Within transition-state theory on r2SCAN+rVV10 (no better than guessing on published processes), the initial uptake of bis(ethylcyclopentadienyl)ruthenium after the inhibitor thiophene (100 Pa; a full layer wherever it stays) on bare Ru(0001) versus methylated amorphous SiO2 (a model of SiOCH), with 2.8 Si-CH3 and 1.4 OH per nm² (precursor at 10 Pa) (remark: this method missed its lab check on sticking probabilities; first steps on ideal surfaces, not a film's selectivity; one patch of a glass that a learned potential made; the slab may have a lower form; this approach missed its lab check on selectivity; uptake on Ru(0001) is rough; uptake on SiOCH may be too high) is found to have a log10 of the uptake rate on Ru(0001) over that on SiOCH (250 °C) of 15.6 and a log10 of the uptake rate on Ru(0001) over that on SiOCH (350 °C) of 12.2.